crystal  space group  case  method  remark  energy of substitution [eV]
Hf₄AuC₂S  No. 187  B_C center, sublattice concentration 1/8  rev-vdW-DF2  doubtful: it includes the strain energy of another functional's geometry  0.89
InGa₄Al₃P₈  No. 111  S_P center (next to 1 Al, 2 Ga and 1 In), sublattice concentration 1/16  PET-OMat-S (machine-learned potential)  -  -0.25
La3GaAl3  P-1  Ba substituting for La (14-fold site), 1 in 12  WC  doubtful: it includes the strain energy of another functional's geometry  0.94
RbAg₃Se₂  No. 164  S_Se center, sublattice concentration 1/12  LDA  doubtful: it includes the strain energy of another functional's geometry  -0.28
A15 Nb₃In  -  Na_In center, sublattice concentration 1/8  r2SCAN  -  3.66
HfZrCu₂Sn₄  No. 99  Sc_Zr center, sublattice concentration 1/4  PBEsol  -  -0.12
Y3ZnAl2  P4/mmm  Ga substituting for Al, 1 in 8  r2SCAN+rVV10  doubtful: it includes the strain energy of another functional's geometry  -0.38
Na₂CoF₂Cl₂  No. 12  Se_Cl center, sublattice concentration 1/8  PBEsol  -  1.89